Simulation summary

Q: What does PBEsol give for Ga3GdO6 [Cm]?
A: The mean distance from the Gd site to its 6 nearest neighbours is 2.262 Å.